NiAs-type MoN (P63/mmc)
functional: LDA
density of states within about 0.2 eV of the Fermi energy: 0.444 states/eV per atom
average Fermi velocity: 7.216 10⁵ m/s

In2TlGaTe4 (I222, no. 23), under biaxial strain of -3.6% in the (100) plane
functional: PBEsol
longest In bond length in the first coordination shell: 3.539 angstrom
lattice strain Δd/d_0 of the (100) planes: 2.537 %